Simulation summary

Ga₃LaPd (I4̄m2) / r2SCAN / closest Ga–Ga contact distance 2.52 angstrom / shortest Pd–Ga distance 2.56 angstrom / shortest La–Ga distance 3.29 angstrom